Calculated properties

Ag2CdSiSe4 (I-42m, no. 121) (ε = +1% along [001], all other strain components zero) was studied in HSE06 (remark: without LO-TO splitting), where its maximum zone-center phonon frequency (no LO-TO splitting) equals 415 cm⁻¹.